First-principles data

When RbKCa2P2 (P4mm) is calculated with TASK, the orientationally averaged effective hole mass (harmonic average) is 1.408 m0.
When ScNi$_{5}$ (Cmmm) is calculated with PBEsol, the enthalpy of formation is -0.24 eV atom⁻¹.
We ran r2SCAN+SOC on InAlB$_{2}$Sb$_{3}$P (Pmm2) and found that its electronic density of states near the Fermi level (within about 0.4 eV) is 0.194 states/eV per atom and its formation energy referenced to the Pmm2 phases of InAlB$_{2}$P$_{4}$ and InAlB$_{2}$Sb$_{4}$ is 34.04 meV atom⁻¹.
We ran r2SCAN+rVV10 on ScHfRu$_{2}$ (Immm) and found that its volume is 16.3 A^3/atom.
When LiAlTe2O8 (C2/m) is calculated with r2SCAN+D3(BJ), the electron band mass is 0.45 m0.
We ran r2SCAN on Hf$_{3}$MnO (Pm$\bar{3}$m) and found that its electronic density of states near the Fermi level (within about 0.2 eV) is 0.507 states/eV per atom, its spin polarisation near the Fermi level is -18.19 % and its largest local magnetic moment (spin contribution) is 3.845 μ_B.
We ran PBEsol on ZnRuGa (Pmmm) (on the lattice of MgRuGa) and found that its resistivity ρ at 300 K is 10.5 micro-ohm cm.
When Y$_{2}$O$_{2}$Te (I4/mmm) (2.5 GPa) is calculated with r2SCAN (remark: doubtful), the c-axis component of the lattice thermal conductivity tensor at room temperature is 3.197 W/(m·K).